compound	symmetry	system	method	remark	result
Al7BN8	Cm, No. 8	Hf(Al) center, an ordered alloy, on the 4b site with 4 N neighbours at a mean 1.90 Å	HSE06 hybrid DFT	a lower state may be missing; this method missed its lab check on levels	emission FWHM at 300 K for hole capture in charge state 0 0.72 eV
otherwise clean silicon (001)-(2×1) surface whose top atomic layer is germanium	-	reaction BH* → B* + H* (decomposition of an adsorbed fragment; the group's H moves to a surface Ge atom that is two bonds from its site) bridging the two atoms of one dimer (Ge and Ge), 2.36 nm² cell	rev-vdW-DF2//r2SCAN+rVV10	r2SCAN+rVV10 missed its lab check on barriers	activation barrier 1.52 eV
aqueous half-reaction [CoF3(H2O)3] + e⁻ ⇌ [CoF3(H2O)3]⁻	-	-	ωB97M-V/SMD//B3LYP-D4 with 12 explicit outer waters	the method's mean absolute error on like measurements is 0.19 V	E⁰ vs. standard hydrogen electrode 1.69 V
the reaction CH3CCHCCH3* → CH3CCHCCH2* + H* on Al-terminated θ-CuAl2(001) precovered with 10.9 O per nm²	-	1.46 nm² cell	rev-vdW-DF2	not checked against measurements; the surface itself rearranges; the layer rearranges into a higher form than its reference, and a lower one may exist; the layer has a lower arrangement that the search missed; may include a further rebuilding of the surface	reaction energy with each species adsorbed separately -0.70 eV
reaction 31 Ni(Me-amd)2(g) + 12 SiH4(g) → Ni31Si12(s) + 62 CH3NC(CH3)NCH2(g) + 55 H2(g)	-	Me-amd: N,N'-dimethylacetamidinate	ωB97M-V with measured sublimation enthalpies and rev-vdW-DF2's formation energy of the solid	this method missed its lab check	ΔH_298K for the reaction 19.42 eV
a-InGaZnO (In:Ga:Zn = 3:1:2)	-	O vacancy holding two H (charge +1; as two H on metals; the missing O was bonded to 2 In, 1 Ga and 1 Zn; nearest metals In at 2.1 Å, In at 2.1 Å, Ga at 2.3 Å, Zn at 2.8 Å and Ga at 3.3 Å)	r2SCAN meta-GGA	not checked against measurements; a learned potential made the glass; this form is never the stable one in HSE06	standard deviation of the full EPR spectrum due to In, Ga and H hyperfine splittings 17.0 mT; residual In, Ga and H hyperfine-induced ESR width without the dominant nucleus (SD of the full spectrum about its centre) 8.4 mT; fractional spin participation ratio in a supercell of approximately 170 atoms 0.041
Ir2Al9	P2_1/c, No. 14	-	rev-vdW-DF2	-	enthalpy of formation at 298 K (harmonic approximation) -0.518 eV per atom
the reaction Al(Me-amd)(C2H5)* → Al(C2H5)* + Me-amd* on Al/Sc-terminated Al3Sc(111)	-	Me-amd: N,N'-dimethylacetamidinate	rev-vdW-DF2	this method missed its lab check; DFT didn't follow the whole path	E_a from the adsorbed reactant 0.34 eV
Σ25 (430)[001] symmetric tilt grain boundary in fcc Cu	-	-	r2SCAN meta-GGA	-	closest Cu-Cu approach 2.28 Å
gas-phase reaction Be(OEt)2 → Be(OH)(OEt) + C2H4	-	-	r2SCAN-D4//PBE0-D3(BJ)	not checked against measurements	one-step activation enthalpy at 298 K 252.5 kJ mol⁻¹
otherwise H-covered Si(110)	-	band of the scissor of SiH2 bonded to C and Si (one mode per cell) at the reacting site before the step SiH2CH3* → SiH* + CH4(g) (at two bonded surface atoms (Si-SiH2CH3 and Si-H)), 1.3 nm² cell	rev-vdW-DF2	not checked against measurements	out-of-plane IR intensity per cell 0.2 km/mol
amorphous InGaO_x (In/Ga = 3/1)	-	O atom (neighbours In at 2.11 Å (which has 4 O), In at 2.19 Å (6 O), In at 2.27 Å (6 O), In at 2.45 Å (5 O); 2.59 Å from the defect) at an O vacancy (charge +2; the missing O was bonded to 3 In; nearest metals In at 2.3 Å, In at 2.5 Å, In at 2.6 Å, In at 2.6 Å and Ga at 3.5 Å), 1 eV broadening, energy scale calibrated to ZnO's measured peak	r2SCAN with a full core hole	not checked against measurements; a learned potential made the glass	O K-edge absorption intensity at the top of peak 1 of 4 (as a cross section) 0.96 Mb; maximum cross-section σ_max of O K-edge absorption peak 2 of 4 0.65 Mb; O K-edge absorption cross section at the 3rd of 4 peaks 0.64 Mb; absolute height of the 4th of 4 oxygen K-edge XAS peaks 0.59 Mb
free-standing slab model of the (011) surface of polar orthorhombic Pmn2_1 HfO2 containing 5 cation layers	-	indexed on a 3.4 × 5.1 × 3.8 Å cell, with 1 × (F⁻ added on the positive face and O replaced by F on the negative face) per 43 Å² cell	r2SCAN+rVV10	not checked against measurements; it may have no barrier to the lower form; only metastable	average nearest-neighbour bond length in cation plane 1 starting from the polarisation's positive face 2.121 Å; average nearest-neighbour bond length in cation plane 2 starting from the polarisation's positive face 2.117 Å; average nearest-neighbour bond length in cation plane 3 starting from the polarisation's positive face 2.126 Å; average nearest-neighbour bond length in cation plane 4 starting from the polarisation's positive face 2.130 Å; average nearest-neighbour bond length in cation plane 5 starting from the polarisation's positive face 2.117 Å
dangling bond of N3≡Ga• type near the Al0.25Ga0.75N(0001)/Al2O3 interface	-	0.9 Å into the Al0.25Ga0.75N from interface 1, the Ga face, (0001), of Al0.25Ga0.75N against Al2O3, total charge 0, reaction: Ga• + H2 → Ga-H + H	LC-ωPBE	one path at one site in one model; the end was held apart, and is no minimum; not checked against measurements	reverse energy barrier 0.11 eV; reaction energy 0.47 eV
reaction Al(CH2CHCH2)(N(CH3)2)2* → Al(N(CH3)2)2* + CH2CHCH2* on Al/Rh-terminated RhAl(110)	-	-	rev-vdW-DF2	this method puts whole depositions too far uphill	reaction energy with each species adsorbed separately -0.39 eV
the reaction Ru(cymene)(chd)* + O* → Ru(chd)* + cyclo[C(CH(CH3)2)CH(O)CHC(CH3)CHCH]* on Ru(0001)	-	chd: 1,3-cyclohexadiene, cymene: p-cymene	r2SCAN+rVV10//rev-vdW-DF2	this method puts whole depositions too far uphill	reaction energy with each species adsorbed separately -1.24 eV